tetragonal K2NaPO4 (I-42m, tetragonal), gap: G0W0 by the Bethe-Salpeter equation (on r²SCAN's bands, from G0W0's gap) -> calculated optical gap (first bright exciton, based on the G₀W₀ band gap) 6.97 eV